formula; space group; system; functional; result
LiLaCdAs2; Pmmm; -; r²SCAN; atomic volume 21.9 Å³/atom
PbI2; -; two-dimensional (2D) nanosheet; HSE03; computed E_g 3.15 eV